DFT results

Formula  Symmetry  Case  Theory  Result
V3Cr3Ge2  R32  spin polarization neglected  r²SCAN  mass per unit volume 7.59 g/cc; atomization energy per atom 4.24 eV atom⁻¹; DOS at the Fermi level 0.467 per eV per atom
Cd2SnS4  I-42m  (101) face  r²SCAN  IP 6.6 eV